First-principles data

With MS-PBEl, we obtain for Co2Cu2Ni (space group C2/m, #12) a magnetization M of 0.8 μB/atom. Calculations on the (110) surface of TiCrMnAl (space group F-43m) (4.2 Å film) with optB86b-vdW+SOC (remark: doubtful) yield a magnetization M of 1.2 μB/atom. Calculations on a thin film exposing the (0001) face of CoNi3Cu2 (approximately 12 Å thick) with DFT-HSE06 (remark: doubtful: the run may have ended in a false, metastable or unconverged electronic or spin state) yield a magnetization M of 0.7 μB/atom. Calculations on Mn6BSiGe (space group P-6) with SOGGA yield a magnetization M of 0.8 μB/atom. Calculations on Hf2Mn3Fe(10-10) (space group P63/mmc, #194) (12.5 Å thick film) with r2SCAN+rVV10 yield a magnetization M of 1.7 μB/atom. Calculations on Fe2Ni3Al3 (space group Amm2, #38) with DFT-r2SCAN yield a magnetization M of 0.8 μB/atom. With r2SCAN+D3(BJ), we obtain for a free-standing 2D crystal of NiI3 (space group R-3, #148) (layer count 1) a magnetization M of 0.3 μB/atom. Calculations on KCrSeTe (space group R3m, #160) with DFT (LDA) yield a magnetization M of 0.8 μB/atom.